Simulation summary

Fe5Ni2 in C2/m, no. 12; PET-OMat-S (machine-learned potential); average volume per atom 11.5 Å^3/atom
MnS2 in Pa-3, no. 205, (001) face, 5.4 Å film; DFT (PBEsol); γ_surf 0.99 J m⁻²
Ti2PdZn in P4/mmm, no. 123, Cd_Pd, under -1% of biaxial strain in the (001) plane, 1 in 8; DFT (PBEsol); density of states within about 0.4 eV of the Fermi energy 1.065 states/eV per atom
GeSe2 in Fdd2, no. 43, (010) face, 15.5 Å film; PBE0@PBE; ionization potential 6.71 eV
InAlO3 in R32, no. 155, Pb_Al, 1 in 8; DFT (PBE); a-axis length 5.311 Å; unit-cell edge length c 13.93 Å; mean dopant–neighbour distance over the 6 closest atoms 2.312 Å; change in cell volume per atom 3.941 %
rock-salt PbS, (110) face, 18.8 Å film; DFT-LDA; γ_surf 0.57 J m⁻²
TiTaC2 in R-3m, (11-20) surface, 4.6 Å film; DFT (PBE); density of states within about 0.2 eV of the Fermi energy 0.537 states/eV per atom
Cd5S3SeTe in R3m, no. 160, (11-20) face, 6.4 Å film; r2SCAN meta-GGA; electron affinity (EA) 3.91 eV